Computed values

* Ta2Rh2GaSb (space group I-42d), electrons in the conduction band: HSE06 with spin–orbit coupling Seebeck coefficient S at T = 600 K and doping concentration 1e+18 cm⁻³ -552 uV/K, Seebeck coefficient S at T = 600 K and doping concentration 1e+19 cm⁻³ -356 uV/K, Seebeck coefficient S at T = 600 K and doping concentration 1e+20 cm⁻³ -176 uV/K, Seebeck coefficient S at T = 600 K and doping concentration 1e+21 cm⁻³ -52 uV/K
* Ho(TeO3)Cl (space group Pnma): r2SCAN Fröhlich coupling constant α for holes 9.07, average LO phonon energy 39 meV
* ScInS3 (space group Cmc21): r²SCAN+rVV10 root-mean-square displacement of Sc along one axis at 298 K 0.102 Å, root-mean-square displacement of In along one axis at 298 K 0.118 Å, root-mean-square displacement of S along one axis at 298 K 0.107 Å
* Na2BaSi2O6 (space group P2_1), at 300 K: r2SCAN median vg (heat carriers, lowest-κ direction) 1.4 km s⁻¹, median lifetime of phonons carrying heat along the worst-conducting direction 3.0 ps
* BaAu2SnSe3S (space group P1): r²SCAN+rVV10 and r²SCAN (remark: signs depend on the cell's orientation) piezoelectric modulus d21 -5.3 pC/N, piezoelectric modulus d22 -1.0 pC/N, piezoelectric modulus d23 5.0 pC/N, piezoelectric modulus d24 1.7 pC/N, piezoelectric modulus d25 1.8 pC/N, piezoelectric modulus d26 -4.5 pC/N
* KNdTe4 (space group P4/nbm): r²SCAN and r²SCAN+rVV10 clamped-ion dielectric permittivity ε(∞) 8.93, ionic dielectric constant 2.92, optical refractive index 2.99, n_max − n_min 1.139, normal-incidence reflectance below the band gap 0.249, electronic polarizability 36.0 Å³ per formula unit
* zinc-blende beryllium telluride, holes in the valence band: HSE06 with spin–orbit coupling maximum PF/τ at 300 K 5.5 ×10¹⁰ W/(m K² s), maximum PF/τ at 600 K 16 ×10¹⁰ W/(m K² s), maximum PF/τ at 900 K 31 ×10¹⁰ W/(m K² s)
* SrVO3 (space group P-1): r²SCAN+U constant-volume specific heat capacity at 298 K 0.516 J/g·K